Simulation summary

Calculations on the reaction Hf-O + HBr → Hf-Br + H-O of one molecule with one Hf-O bond in amorphous HfSiO4 network (single site chosen for low TS energy, bond length: 1.99 Å, attacked Hf coordination: 5 O, leaving O coordination: 1 Si + 1 Hf, bond angle at that O: 109°) with transition-state theory on r²SCAN+rVV10 (remark: not checked against measurements; a learned potential made the glass; the attacked bond doesn't fully break; no tunnelling or back reaction) yield a decadic logarithm of the kinetic prefactor in s⁻¹ with the zero-point vibrational term at 25 °C of 13.3, a decadic logarithm of the kinetic prefactor in s⁻¹ with the zero-point vibrational term at 400 °C of 12.8 and a decadic logarithm of the kinetic prefactor in s⁻¹ with the zero-point vibrational term at 900 °C of 12.6.

Calculations on a Ga atom (neighbours O at 1.85, 1.88 and 1.92 Å; H at 1.93 Å; nearest metal Ga at 2.59 Å; 1.86 Å from the defect) with the most spin in its sphere at an O vacancy holding one H (charge 0; as H on metal; the missing O was bonded to 3 Ga; nearest metals Ga at 1.7 Å, Ga at 1.9 Å, Ga at 2.2 Å, Ga at 3.0 Å and Zn at 3.4 Å) in non-crystalline InGaZnO4 formed by cooling at 3 kelvin per picosecond with LAK on r²SCAN geometries (remark: not checked against measurements; a learned potential made the glass; the isotropic part lacks core polarization; this form is never the stable one in HSE06) yield an isotropic average Tr(A)/3 of the ⁶⁹Ga hyperfine tensor of 1438 MHz, a gallium-69 principal hyperfine value of least magnitude of 1379 MHz, a principal ⁶⁹Ga hyperfine coupling constant of intermediate magnitude of 1382 MHz and a principal ⁶⁹Ga HFCC (largest in magnitude) of 1552 MHz.

With r²SCAN+rVV10, we obtain for the band of the O-H stretch of OH bonded to two Al (the higher in wavenumber of 2 such; 3 modes per cell) at the reacting site before the step O-H* + SiPh(OMe)3 → O-SiPh(OMe)2* + MeOH on hydroxylated α-Al2O3(0001), with 15.3 bridging OH per nm² (1.4 nm² cell) an average interatomic distance in the bonds that stretch of 0.957 Å and a Cartesian spring constant between the bonded atoms along the internuclear axis of 51.1 eV/Å².

With r²SCAN-D4/SMD//B3LYP-D4, we obtain for water-induced Ge–O bond scission in aqueous Ge(OH)3-OGe(OH)3 (a molecular model of GeO2) (associative reaction in pure water with 6 more waters included explicitly) (remark: this method missed its lab check; in ωB97M-V/SMD it lies below a neighboring minimum, so is no barrier from that side) a free energy of the hydrogen-transfer transition state TS2 with respect to the isolated reactants at 25 °C of 8.1 kJ/mol and a ΔG(separated reactants → H-transfer TS3) at 25 °C of 11.2 kJ/mol.

With PBE0-D3(BJ)/SMD//B3LYP-D4, we obtain for the aqueous cleavage of the Ge-F bond of Ge(OH)3-F by F⁻ (microsolvated by 3 extra waters, 1 mol/L etchant, associative route) (remark: this method missed its lab check) a free energy of activation ΔG_act (25 °C, max. rise from reactants or any prior minimum) of 30.0 kJ/mol and a log₁₀(k_TST/s⁻¹) per bond (25 °C, [etchant] = 1 M) of 7.5.

With r²SCAN with HSE06 band edges, we obtain for the Zn_Ga defect in Ga3AlP4 (#215) (chemically ordered alloy, elemental reservoirs (Δμ_i = 0 for all species)) (remark: not checked against measurements) a defect formation energy at mid-gap of 0.40 eV and a stable charge state q at midgap E_F of -1 e.

With PBE0-D4//rev-vdW-DF2, we obtain for solid Cr(C8H10O2)(CO)3 (C8H10O2 has SMILES COc1cccc(OC)c1) (molecular crystal in the Pnma structure, primitive cell containing 8 formula units) (remark: the same calculation in rev-vdW-DF2 missed its lab check on differences between like compounds; melting and decomposition are ignored; this method overstates metal-organics' vapor pressures, on average over tenfold; the volume may be wrong, to judge by measurements) a common logarithm of the equilibrium vapor pressure in Pa at 25 °C of -2.0, a common logarithm of the equilibrium vapor pressure in Pa at 100 °C of 1.8, a common logarithm of the equilibrium vapor pressure in Pa at 150 °C of 3.6, a common logarithm of the equilibrium vapor pressure in Pa at 200 °C of 4.9 and a T_sub at a vapor pressure of 1 Torr of 381 K.

Calculations on the Rh_Ga defect in Ga7AlAs8 (#216) (chemically ordered alloy, 4a site, 4 As neighbors, mean bond length 2.46 Å) with DD-RSH-CAM (remark: spin-orbit coupling matters here, and is left out; less sure for a partly filled d or f shell) yield a double acceptor level (−/2−) above E_v of 1.35 eV and a double acceptor level (−/2−) below E_c of 0.36 eV.

With HISS, we obtain for interstitial O near the interface of amorphous Al2O3 on amorphous InGaZn4O7 (4.4 Å into the amorphous Al2O3 from interface 1, bonded to 3 Al at charge +2, bonded to 4 Al at charge -2, Fermi level at the VBM of amorphous InGaZn4O7, against O2 molecules) (remark: one site in one model; not checked against measurements) an E_f (q = -1) of 3.80 eV and an E_f (q = -2) of 4.88 eV.

With PBEsol, we obtain for diffusion of the Ni self-interstitial along the coincidence interface of NiAl(110) with Ta-terminated WC-type TaN(0001) (periodic interface cell with 13:20 surface cells, 16.1° between the lattices, TaN strain 1.5% × -0.6%) (remark: the same calculation in r2SCAN missed its lab check; an idealized interface) an energy of the defect at the boundary minus that of the same defect in bulk NiAl of -2.72 eV.

Calculations on the recoil ejection of SiF from the surface of α-cristobalite SiO2(101) with 4.9 single silanols per nm², then modified (added HF: 0.6 per nm²) (kick along the outward normal to the group SiF as a whole, which has 3 Si-O bonds to the surface and whose Si lies 3.13 Å below the highest atom, 1.63 nm² cell at 0 K) with PBEsol on r²SCAN geometries (remark: not checked against measurements) yield an E_removal (neutral SiF to infinite separation, unrelaxed) of 16.44 eV.

With RPBE//rev-vdW-DF2, we obtain for Al(Me-amd)(CH3)2 adsorbed on Al/Ru-terminated RuAl(110) (Me-amd: N,N'-dimethylacetamidinate) (remark: the same calculation in rev-vdW-DF2 missed its lab check; some starts fell apart, so it may be short-lived) an adsorption energy, with more negative values meaning stronger binding of 0.04 eV and an energy of formation from Al(s), CH4(g), NH3(g) and H2(g) of 5.68 eV.

Calculations on an Al vacancy near the SiO2/Al0.25Ga0.75N interface, polar faces of Al0.25Ga0.75N (5.9 Å into the Al0.25Ga0.75N from interface 1, the metal face, (0001), of Al0.25Ga0.75N against SiO2, site bonded to 4 N) with HISS (remark: one site in one model; the defect moves or rebonds away from this site; not converged with the cell's size; a broken-symmetry spin state; the same calculation in HSE06 missed its lab check) yield a disproportionation energy U_eff for 2 D^q → D^(q+1) + D^(q−1), q = +1 of -0.21 eV.

With HSE06 on r²SCAN geometries, we obtain for an O atom (bonded to 3 In; 3.11 Å from the defect) at an O vacancy holding one H (charge -1; as H on metal; the missing O was bonded to 1 In and 2 Ga; nearest metals In at 1.7 Å, Ga at 1.9 Å, Ga at 2.4 Å, In at 3.2 Å and Ga at 3.4 Å) in indium gallium oxide (amorphous, 2 In per 1 Ga) (remark: such values missed their lab check; a learned potential made the glass; it may ionize in a larger cell; metals trap two of the electrons, and in HSE06 such forms are almost never as stable as charge +1) a nuclear quadrupole coupling constant C_Q of ¹⁷O of 4.78 MHz.

Calculations on the reaction CH3C* → CH2C* + H* on Al-terminated NiAl(100) with RPBE//rev-vdW-DF2 yield a forward barrier E_a,fwd, referenced to the adsorbed reactant of 1.48 eV.

With r²SCAN with HSE06 band edges, we obtain for the Fe_i defect in tungsten(VI) oxide (#14) (each chemical potential set to the energy per atom of the pure element) (remark: a lower state may be missing; not checked against measurements) a defect formation energy at mid-gap of -3.58 eV and a stable charge state q at midgap E_F of 3 e.

With r²SCAN+rVV10, we obtain for lanthanum and vanadium co-doped tetragonal-phase HfO2 (P42/nmc), at 3.12% and 3.12% of cation sites, respectively (stress-free, Hf30LaVO64 SQS supercell, one configuration) (remark: the tetragonal cell is distorted, and is tetragonal only on average) an average Bader charge of La of 2.15 e, an average Bader charge of Hf of 2.74 e, an average Bader charge of V of 2.31 e and an average Bader charge of O of -1.35 e.

With r²SCAN, we obtain for an O atom (bonded to 1 In and 2 Ga; 2.75 Å from the defect) at an O vacancy holding two H (charge +2; as one H on metal and a hydroxyl; the missing O was bonded to 2 Ga; nearest metals Ga at 1.8 Å, Ga at 2.0 Å, Ga at 2.7 Å, In at 3.3 Å and In at 3.5 Å) in indium gallium oxide (amorphous, 1 In per 2 Ga) (remark: not checked against measurements; a learned potential made the glass; without the cell's charged background, about 0.2 eV higher per unit of positive charge; with the core hole its sign may differ) an initial-state O 1s core-level shift (CLS) from the mean O binding energy in the defect-free film of 0.25 eV and an initial-state chemical shift of the O 1s XPS binding energy from the same atom's defect-free value of 0.19 eV.

With RPBE, we obtain for interstitial S in Co (Fm-3m) (ferromagnetic, most stable site, S next to 6 Co, S taken from H2S with release of H2) (remark: not checked against measurements) a solution energy without ZPE correction of 2.16 eV and a solution energy E_sol including zero-point energy of 2.11 eV.

Calculations on vacancy-assisted Pd migration in titanium disilicide (#63) (substituting for Si, with an Si vacancy partner, cell setting a < c < b) with optB86b-vdW on r²SCAN geometries (remark: the same calculation in r2SCAN missed its lab check) yield an activation energy of diffusion at a fixed vacancy concentration of 1.24 eV.

With ωB97M-V/C-PCM//B3LYP-D4, we obtain for the aqueous oxidation of the Si-P bond of SiH2(OH)-PH2 (a cluster model of phosphorus-doped silicon) by H2O2 with HF (3 further explicit waters, etchant at 1 mol/L, its parts already together, a second alternative to the lowest path found, multistep oxidation) (remark: this method missed its lab check) a free energy of activation ΔG_act (25 °C, max. rise from reactants or any prior minimum) of 105.6 kJ/mol.

Calculations on the gas-phase protolysis Ni(acac)2 + (CH3)3CNH2 → Ni((CH3)3CNH)(acac) + Hacac (Hacac: acetylacetone (enol), acac: acetylacetonate) with collision-limit rate theory on PBE0-D3(BJ)//ωB97X-D3(BJ) (remark: the same calculation in ωB97M-V missed its lab check on rates; no saddle was found, and the real rate may be far lower; a ground state's spin is unsure) yield an upper limit to log₁₀ k at 100 °C (high-pressure limit, k in cm³ molecule⁻¹ s⁻¹) of -24.3, an upper limit to log₁₀ k at 200 °C (high-pressure limit, k in cm³ molecule⁻¹ s⁻¹) of -21.1, an upper limit to log₁₀ k at 300 °C (high-pressure limit, k in cm³ molecule⁻¹ s⁻¹) of -19.0 and an upper limit to log₁₀ k at 400 °C (high-pressure limit, k in cm³ molecule⁻¹ s⁻¹) of -17.5.

With r²SCAN, we obtain for Cu (Fm-3m) (in tension along [211], other stresses relaxed) (remark: past the first instability in r2SCAN) a length of the most stretched Cu–Cu bond at 10% tensile strain of 2.702 Å, a length of the most stretched Cu–Cu bond at 12.5% tensile strain of 2.750 Å, a length of the most stretched Cu–Cu bond at 15% tensile strain of 2.798 Å, a length of the most stretched Cu–Cu bond at 17.5% tensile strain of 2.846 Å, a length of the most stretched Cu–Cu bond at 20% tensile strain of 2.895 Å and a length of the most stretched Cu–Cu bond at 22.5% tensile strain of 2.944 Å.

With r²SCAN, we obtain for an In atom (neighbours O at 2.13, 2.13, 2.21, 2.22, 2.28 and 2.30 Å; nearest metal Zn at 2.87 Å; 4.97 Å from the defect) at an O vacancy with one H 2.0 Å away (charge 0; as H on metal; the missing O was bonded to 1 In, 1 Ga and 1 Zn; the metals nearest to the vacant site are Ga at 1.7 Å, In at 2.3 Å, Zn at 2.6 Å, Zn at 2.9 Å and Ga at 3.4 Å) in amorphous In-Ga-Zn oxide (In:Ga:Zn = 2:1:1) (remark: a learned potential made the glass; this form is never the stable one in HSE06) an integrated s spin density within the atom's PAW sphere of 0.003 electrons, a n_p↑ − n_p↓ within the atomic PAW sphere of 0.002 electrons and a d-orbital spin population in the atom's PAW sphere of 0.001 electrons.